First-principles data

clean W(110) surface, SiH2I2 adsorbed on a full inhibitor layer of (dimethylamino)trimethylsilane (bound by SiMe3(NMe2) → SiC5H14N* + ½ H2; 2.0 per nm²), less one molecule per cell,, supercell area of 1.48 nm² / r²SCAN+rVV10 / shortest distance from the molecule's H to the surface's W: 1.85 Å / shortest distance from the molecule's Si to the surface's W: 2.45 Å / height of the precursor's Si above the undisturbed layer's top heavy atom: -2.8 Å / net Bader charge of the adsorbed molecule: -0.92 e